crystal & symmetry & case & theory & remark & result \\
\hline
cubic yttrium oxide & Ia-3 & aluminum atom occupying an yttrium lattice site neighboring a zirconium atom occupying an yttrium lattice site, charge state -1, C1 symmetry & RPBE at r2SCAN's lattice & the structure may be metastable in r2SCAN & average Al–O bond length over 3 bonds to the defect Al 1.853 Å \\
amorphous Ta2O5 with 4.7 OH per nm² & - & reaction O-H* + TaCl5 → O-TaCl4* + HCl (first ligand exchange), 1.27 nm² cell & r2SCAN+rVV10 & this method missed its lab check on barriers; one patch of a glass that a learned potential made; other bonds change too & barrier height referenced to the adsorbed state 0.58 eV; ΔETS with reactants at infinite separation as reference -1.97 eV; reverse activation barrier with an intermediate as starting state 0.06 eV; effective energy barrier including the desorption step (largest climb from any state to any later state) 1.08 eV \\
clean Mo(110) vs. amorphous SiO2 with 4.1 OH/nm² & - & initial uptake of tricarbonyl(cycloheptatriene)molybdenum after the inhibitor butanal (100 Pa; a full layer wherever it stays), precursor partial pressure 10 Pa & transition-state theory on rev-vdW-DF2//r2SCAN+rVV10 (no better than guessing on published processes) & this method missed its lab check on sticking probabilities; first steps on ideal surfaces, not a film's selectivity; one patch of a glass that a learned potential made; the limits are for a further step that takes 1 s or no time; the slab has a lower form; this approach missed its lab check on selectivity; uptake on Mo(110) may be too low; uptake on SiO2 may be too low & lower bound on the orders of magnitude by which uptake is faster on Mo(110) than on SiO2 at 150 °C -45.4; lower bound on the orders of magnitude by which uptake is faster on Mo(110) than on SiO2 at 250 °C -37.3; lower bound on the orders of magnitude by which uptake is faster on Mo(110) than on SiO2 at 350 °C -31.8; upper bound on log10 of the uptake-rate ratio, Mo(110) to SiO2, at 150 °C -43.6; upper bound on log10 of the uptake-rate ratio, Mo(110) to SiO2, at 250 °C -33.4; upper bound on log10 of the uptake-rate ratio, Mo(110) to SiO2, at 350 °C -26.5 \\
4H-silicon carbide & - & carbon self-interstitial neighboring the carbon self-interstitial, 4H polytype, charge +1, spin 1/2, about Cs symmetry, nucleus: Si with 4 C at 1.86 to 1.89 Å, 2.8 Å from the atom with the most spin & DFT-HSE06 & - & ∫(ρ↑ − ρ↓) dV over the atom's Voronoi cell 0.021 electrons; s-projected spin magnetization within the atom's PAW sphere 0.004 electrons; PAW-sphere p spin population of the atom 0.012 electrons; d-projected spin magnetization within the atom's PAW sphere 0.002 electrons \\